Relaxed structures from a DFT study of the gas-phase insertion MoI4 + SiCl2 → Mo(SiCl2I)I3

They can include metastable forms and fragments. Learned potentials proposed many of the starting structures.

A free molecule (2 Cl, 4 I, 1 Mo and 1 Si atoms, triplet), relaxed in ωB97X-D3(BJ):
8
pbc="F F F"
Mo 1.135 0.015 -0.108
Cl -2.202 -1.519 1.131
Si -1.248 -0.102 0.049
Cl -2.472 0.53 -1.43
I -0.55 1.781 1.482
I 2.189 -0.806 2.079
I 1.81 2.058 -1.5
I 1.337 -1.956 -1.703

A free molecule (2 Cl, 4 I, 1 Mo and 1 Si atoms, singlet), relaxed in ωB97X-D3(BJ):
8
pbc="F F F"
Mo 0.536 0.245 -1.014
Cl -2.41 0.755 1.409
Si -0.603 -0.075 1.025
Cl 0.266 -0.512 2.795
I -0.912 -2.081 -0.39
I 2.745 -0.882 -0.405
I 0.785 2.587 -0.023
I -0.406 -0.037 -3.397

The reactants' complex (2 Cl, 4 I, 1 Mo and 1 Si atoms, triplet), relaxed in ωB97X-D3(BJ):
8
pbc="F F F"
Mo 0.409 0.39 0.265
I 2.074 -0.51 1.972
I 0.9 -1.768 -1.484
I -0.572 2.229 1.81
I 1.785 1.979 -1.175
Cl -1.58 0.6 -1.344
Si -1.664 -1.616 -1.113
Cl -1.352 -1.304 1.069
